First-principles data

orthorhombic ordered Hf0.75Zr0.25O2 in Amm2, No. 38, +1% uniaxial strain along [001] / GGA-PBE / energy difference ΔE with respect to the unstrained lattice: 0.738 meV per atom / stress along the uniaxial loading direction (positive for tension): 2.444 GPa
hexagonal aluminium diboride in P6/mmm, No. 191, -4.5% biaxial strain in the (0001) plane, other dimensions held / MACE-MPA-0 (machine-learned potential) / energy difference ΔE with respect to the unstrained lattice: 82.82 meV per atom / mean biaxial stress (tension positive): -39.86 GPa
AlInGa4N6 in Cm, +2.25% shear strain between [100] and [010] / SevenNet-l3i5 (machine-learned potential) / energy difference ΔE with respect to the unstrained lattice: 1.616 meV per atom / shearing stress: 1.890 GPa
W2MoO9 in Cmmm, +1.5% shear strain between [100] and [010] / PW91 / energy difference ΔE with respect to the unstrained lattice: 2.717 meV per atom / shearing stress: 4.110 GPa
NbWSe4, sheet, +1% biaxial strain in its plane / SevenNet-l3i5 (machine-learned potential) / energy difference ΔE with respect to the unstrained lattice: 2.294 meV per atom / mean normal membrane stress (tension positive): 1.081 N/m
orthorhombic Ti3Mn3InSb in Amm2, No. 38, +1.6% biaxial strain in the (001) plane / PET-OMat-S (machine-learned potential) / energy difference ΔE with respect to the unstrained lattice: 4.412 meV per atom / mean biaxial stress (tension positive): 2.656 GPa
orthorhombic Sr3P4 in Fdd2, No. 43, +3% uniaxial strain along [001] / PET-OMAD-S (machine-learned potential) / energy difference ΔE with respect to the unstrained lattice: 4.989 meV per atom / stress along the uniaxial loading direction (positive for tension): 2.052 GPa
rhombohedral diantimony tritelluride in R-3m, No. 166, +3% biaxial strain in the (0001) plane, other dimensions held / LDA / energy difference ΔE with respect to the unstrained lattice: 17.74 meV per atom / mean biaxial stress (tension positive): 2.816 GPa
Ga4PAs2Sb in R3m, +1% biaxial strain in the (0001) plane / GGA-PBEsol / energy difference ΔE with respect to the unstrained lattice: 1.972 meV per atom / mean biaxial stress (tension positive): 1.434 GPa
orthorhombic ZrTiN in Cmmm, No. 65, -2% uniaxial strain along [010] / PET-OMAD-S (machine-learned potential) / energy difference ΔE with respect to the unstrained lattice: 5.386 meV per atom / stress along the uniaxial loading direction (positive for tension): -6.436 GPa
ordered TiSTe0.75Se0.25, sheet, +4.8% biaxial strain in its plane / LDA / energy difference ΔE with respect to the unstrained lattice: 28.58 meV per atom / mean normal membrane stress (tension positive): 2.991 N/m
IrRuCl6, sheet, -1% uniaxial strain along a shortest lattice vector / SevenNet-0 (machine-learned potential) / energy difference ΔE with respect to the unstrained lattice: 0.283 meV per atom / uniaxial membrane stress (negative in compression): -0.226 N/m